Simulation summary

With r²SCAN, we obtain for self-trapped holes (a peroxide at charge +2) in amorphous In-Ga oxide (In:Ga = 1:5) (charge +2, as a peroxide ion, with O bonded to Ga at 1.92 Å, Ga at 2.08 Å, and O bonded to Ga at 1.99 Å, Ga at 2.16 Å, In at 2.40 Å) (remark: a learned potential made the glass) an O–O bond length of 1.473 Å, a largest harmonic vibrational wavenumber with only the defect atoms free to move of 890 1/cm and a mean QTAIM charge of those O atoms of -0.71 e.